| Compound | Symmetry | Theory | Softest optical mode frequency at q = 0 (negative if unstable) [1/cm] |
|---|---|---|---|
| MgZn3S2Te2 | P3m1 | PET-OMAD-S (machine-learned potential) | 35.14 |